## clean Ru(0001) surface, C atom (in CH3; bonded to 3 H, and to 2 Ru of the surface) of the adsorbed product of the step AlMe3 → AlMe2* + Me*, adsorbed at an areal density of 0.99/nm²
PBEsol ΔSCF on r2SCAN+rVV10 geometries results
remark: its lab check passed, but had no case like this; the product may have lower forms
C 1s BE (vs. E<sub>F</sub>, one-point calibration to experiment): 284.01 eV

## amorphous HfO2 with 6.7 OH per nm², C atom (bonded to H, O and C, and to O of the surface) of intact adsorbed butanal, coverage 0.84 per nm²
HSE06 ΔSCF on r2SCAN+rVV10 geometries results
remark: its lab check passed, but had no case like this; one small patch, and a learned potential made the glass; a bond of the surface opens
C 1s binding energy (referenced to the vacuum level of the adsorbate-free surface, calibrated to one measured line): 292.44 eV